GdSeO3Cl [Pnma], (010) surface, 7.0 Å film by GGA-PBEsol -> largest local magnetic moment (spin contribution) 6.841 Bohr magnetons
TaZnAl2 [P4/mmm], neutral Ta-on-Zn antisite, 32-atom cell, from the pure elements by GGA-PBEsol -> energy of formation 0.2 eV
Ru6Al4SiGe [C2/m] by r²SCAN -> formation energy per atom -0.7 eV per atom
intermetallic PtCuAl₆ [No. 47], Si_Al (site 1 of 3), substitution level 1/24 by GGA-PBEsol -> average DOS within approximately ±0.4 eV of the Fermi level 0.344 states/eV per atom
Mo₃S₅Te [No. 8], free-standing 2D crystal, 2-layer by r2SCAN+SOC (remark: doubtful) -> IP 4.6 eV
NbPo₂H [No. 160], free-standing 2D crystal, 1-layer by HISS -> IP 4.8 eV
AlB2-type NbB2 [P6/mmm], Re substituting for Nb, 1 in 8 by GGA-PBEsol -> average DOS within approximately ±0.4 eV of the Fermi level 0.342 states/eV per atom
potassium lithium manganese chloride KLiMnCl₆ [No. 149], (11-20)-oriented surface, 9.3 Å slab by r²SCAN (remark: doubtful: the cell's symmetry or starting geometry may have kept it from a lower structure) -> largest local magnetic moment (spin contribution) 3.012 Bohr magnetons
beryllium cadmium selenide Be₂CdSe₃ [No. 9] by r²SCAN -> formation energy per atom -0.8 eV per atom
intermetallic ZrAu₂ [No. 139], Cd_Au, substitution level 1/18 by PET-OMAD-S (machine-learned potential) -> energy of substitution 1.1 eV
Mg2In5Bi [Pbam], neutral In vacancy (site 1 of 3), 32-atom cell by SG4 -> average DOS within approximately ±0.4 eV of the Fermi level 0.459 states/eV per atom
Cu₃AgGa₂Al₂Te₈ [No. 5] by HSE06 -> average bond length from Cu to its 4 closest atoms 2.597 angstrom, average bond length from Ag to its 4 closest atoms 2.740 angstrom
Zr2AuC [Cmcm], (001) surface, 7.0 Å film by HSE06 -> theoretical energy band gap 0.0 eV
barium tantalum nitride Ba₂TaN₃ [No. 15], (001)-oriented surface, 6.6 Å slab by r2SCAN+SOC (remark: doubtful: it includes the strain energy of another functional's geometry) -> surface energy 0.7 J m⁻²
lanthanum iron zinc carbide La₂FeZnC [No. 123], Ga_Zn, substitution level 1/6 by GGA-PBEsol (remark: doubtful) -> unit cell dimension a 5.267 angstrom, c-axis length 3.650 angstrom, average distance from the dopant site to its 8 nearest neighbors 3.207 angstrom, change in cell volume per atom 0.515 %
intermetallic Ti₅Ru₄Ga [No. 123] by GGA-PBEsol -> formation energy per atom -0.7 eV per atom